Calculated properties

Sn3PbO4, 2D sheet by r²SCAN+rVV10 (remark: doubtful) -> ionization potential (IP) 5.8 eV
ScInAlN3 [Imm2], (010) surface, 6.7 Å film by GGA-PBEsol -> ionization potential (IP) 4.4 eV
Sn2STe [Cm], (010) surface, 8.5 Å film by GGA-PBE -> ionization potential (IP) 4.5 eV
wurtzite GaP, (10-10) surface, 13.5 Å thick film by PBE+D3(BJ) -> ionization potential (IP) 5.3 eV [experiment: GaP (F-43m): ionisation energy 5.86 eV]
rhombohedral Ga5P2As3 [R3m, #160], (11-20) surface, 3.9 Å thick film by r²SCAN -> ionization potential (IP) 5.6 eV
diamond (C), (111) surface, H-capped slab of thickness 10.3 Å by GGA-PBEsol -> ionization potential (IP) 3.6 eV
hexagonal HfSe2 [P63/mmc, #194], 2D sheet, 4L by LDA -> ionization potential (IP) 6.0 eV
orthorhombic MgGeN2 [Pna21], (010) surface, 16.6 Å film by GGA-PBEsol -> ionization potential (IP) 5.5 eV
orthorhombic SnS [Pnma, #62], (010) surface, 6.0 Å thick film by GGA-PBEsol -> ionization potential (IP) 4.9 eV [experiment: SnS (Pnma): ionisation energy 4.71 eV (single crystal, 300 K, XPS)]
α-PbO [P4/nmm, #129], 2D sheet, 2L by r²SCAN+rVV10 -> ionization potential (IP) 4.5 eV
CsCNS, (100) film, about 8 Å thick by GGA-PBE -> ionization potential (IP) 5.4 eV
monoclinic Pb3Cd2Se5 [C2/m, #12], (010) surface, 6.0 Å thick film by LDA -> ionization potential (IP) 5.0 eV
fluorite CdF2 [Fm-3m, #225], (110) surface, 7.5 Å thick film by LDA -> ionization potential (IP) 7.7 eV [experiment: CdF2 (Fm-3m): ionisation energy 11.7 eV (photoemission threshold, UPS)]
rhombohedral SnSb2S2Te2 [R3m, #160], 2D sheet, 2L by optB88-vdW (remark: doubtful) -> ionization potential (IP) 3.6 eV
monoclinic AlB5N6 [Cm, #8], 2D sheet, 1 monolayer by rev-vdW-DF2 (remark: doubtful) -> ionization potential (IP) 5.8 eV
cubic SrF2 [Fm-3m, #225], (111) surface, 16.9 Å thick film by GGA-PBE -> ionization potential (IP) 7.7 eV [experiment: SrF2 (Fm-3m): ionisation energy 10.96 eV (printed as work function, Fermi energy plus half the gap)]